Calculated properties

| crystal | system | functional | remark | result |
|---|---|---|---|---|
| ferroelectric Pca2_1 Hf0.5Zr0.5O2(001) film sandwiched between Mo(110) electrodes under short-circuit conditions | 8 cation planes thick, ordered alloy, bcc Mo strained to fit the film, abrupt single-domain model, polarization counted from cubic fluorite, with Ta in place of all the outermost cations and 1/2 O added for each outermost cation at its top interface, polarized toward the top interface | PBEsol on r²SCAN+rVV10 geometries | the same calculation in HSE06 missed its lab check | electron barrier (interface that the polarization points away from) 1.39 eV; electron barrier (interface that the polarization points toward) 1.03 eV; hole barrier (interface that the polarization points away from) 2.65 eV; hole barrier (interface that the polarization points toward) 3.01 eV |
| polar o-phase (Pca21) Hf0.5Zr0.5O2 (011) film with 10 layers of metal ions and vacuum on both sides | adsorbate-free, polar along c, Hf and Zr ordered in alternate layers | r²SCAN+rVV10 | not checked against measurements; it may have no barrier to the lower form; only metastable | effective coordination number in cation layer 7 (counted from the polarization's positive face) 6.4; effective coordination number in cation layer 8 (counted from the polarization's positive face) 6.6; effective coordination number in cation layer 9 (counted from the polarization's positive face) 6.3; effective coordination number in cation layer 10 (counted from the polarization's positive face) 5.2 |
| amorphous ternary oxide containing indium and gallium in a mole ratio of 1 to 1 | In atom (bonded to 6 O; 3.16 Å from the defect) at interstitial H (charge +1; as a hydroxyl; nearest metals Ga at 2.4 Å, In at 2.6 Å, Ga at 2.9 Å, In at 3.0 Å and In at 3.2 Å) | HSE06 on r²SCAN geometries | such values missed their lab check, which had only other elements; a learned potential made the glass; the sign means little, as η is near 1 | quadrupole coupling C_Q of ¹¹⁵In 205 MHz |
| gas-phase ligand-exchange reaction InCl3 + AlI3 → InCl2I + AlClI2 | - | r²SCAN-D4//ωB97X-D3(BJ) | not checked against measurements | reaction enthalpy at 298 K -42.0 kJ/mol |